Calculated properties

The reaction Ru(tmm)(CO)3 → Ru(tmm)(CO)2* + CO (Ru(tmm)(CO)3 = tricarbonyl(trimethylenemethane)ruthenium) at a full inhibitor layer of aniline (bound by aniline → C6H6N* + H*; 1.7 per nm²) on clean amorphous HfO₂ (1.19 nm² periodic slab model) was studied in rev-vdW-DF2//r2SCAN+rVV10 (remark: not checked against measurements; an unconfirmed saddle; one patch of a glass that a learned potential made), where its apparent barrier (transition state vs. separated reactants) equals 1.36 eV, its reaction barrier from the adsorbed state equals 2.00 eV and its change in transition-state energy due to the inhibitor (inhibited − uninhibited, most favorable site on each) equals 0.93 eV.
Within RPBE//r2SCAN+rVV10, the reaction Hf(OtBu)4 → C16H35HfO4* + H* (by C-H scission, on the surface's metal atoms; Hf(OtBu)4 = tetrakis(tert-butoxo)hafnium) on Ru(0001) + (2×2)-O_hcp at θ = 1/4 (1.76 nm² periodic slab model) (remark: r2SCAN+rVV10 missed its lab check on barriers) is found to have an apparent barrier (transition state vs. separated reactants) of 3.58 eV.
Within r2SCAN+rVV10, the reaction [C4H9S]* + Mo(MeCp)(CO)2(NO) → MeCp* + [C4H9S]Mo(CO)2(NO) (Mo(MeCp)(CO)2(NO) = dicarbonyl(methylcyclopentadienyl)(nitrosyl)molybdenum) at a full inhibitor layer of butanethiol (bound by BuSH → C4H9S* + ½ H2; 6.1 per nm²), less one molecule per cell, on bare W(110) (1.48 nm² cell) (remark: not checked against measurements; from a constrained structure, not a true saddle; the reference layer relaxed to a lower form) is found to have an apparent barrier (transition state vs. separated reactants) of 2.35 eV and a reaction barrier from the adsorbed state of 3.00 eV.
Within r2SCAN+rVV10, the reaction SiH3(NSi2H6) → SiH2(NSi2H6)* + H* at a full inhibitor layer of butanethiol (bound by BuSH → C4H9S* + ½ H2; 6.1 per nm²) on bare Cu(111) (1.48 nm² cell) (remark: not checked against measurements; a surface atom is drawn up, over an unknown barrier; from a constrained structure, not a true saddle) is found to have an apparent barrier (transition state vs. separated reactants) of 2.96 eV, a reaction barrier from the adsorbed state of 3.24 eV and a change in transition-state energy due to the inhibitor (inhibited − uninhibited, most favorable site on each) of 4.25 eV.